DFT results

| crystal | symmetry | theory | result |
|---|---|---|---|
| ZnLi$_{4}$F$_{6}$ | R3 | DFT-r2SCAN | atomic volume 9.3 Å3/atom |
| Fe$_{3}$Cs$_{3}$O$_{4}$F$_{4}$ | P$\bar{4}$ | r²SCAN+rVV10 | density 3.99 g cm⁻³; E$_{hull}$ (compound itself excluded from the hull) 115 meV atom⁻¹; cohesive energy 4.54 eV/atom |
| KSbO | P21/m | vdW-DF3-opt2 | density 4.07 g cm⁻³; E$_{hull}$ (compound itself excluded from the hull) 114 meV atom⁻¹; DOS at E$_{F}$ 0.01 per eV per atom |
| Ga$_{3}$CuLa | I4mm | DFT-PBE | density 6.99 g cm⁻³; E$_{hull}$ (compound itself excluded from the hull) -43 meV atom⁻¹; cohesive energy 3.68 eV/atom; DOS at E$_{F}$ 0.37 per eV per atom |